1. unsupported single-layer h-BN containing one N monovacancy (V_N) with a single S atom on it, the relaxed defect's two sides differ, and one is called the upper, where it lands from below: r2SCAN+rVV10 height above the sheet's mid-plane -1.33 Å, QTAIM charge of S -1.39 e, magnetic moment in the PAW sphere of S 0.05 μB, d_min(guest S–sheet B) 1.90 angstrom, largest shift in position of a sheet atom 0.60 angstrom, total m_spin 1 μ_B
2. single Cs atom on suspended single-layer 1H-MoSe₂ with one V_Se in the top face, adsorbed from above: r2SCAN+rVV10 (remark: this method missed its lab check) height above the mid-plane of the sheet 3.72 angstrom